First-principles data

compound	space group	functional	density [g/cm³]	energy above competing phases [meV/atom]	cohesive energy [eV/atom]	states at Fermi level [per eV per atom]
V<sub>5</sub>MoGe<sub>2</sub>	C2, no. 5	r²SCAN	7.59	-4	4.96	1.06